[r2SCAN] hexagonal ZrB2 (space group P6/mmm), AlB2-type phase, under pure shear stress on (10-10) along [0001] (remark: past the peak, where the crystal may have given way): interatomic distance of the most elongated Zr-B neighbor pair at 27.6% applied shear strain = 2.796 angstrom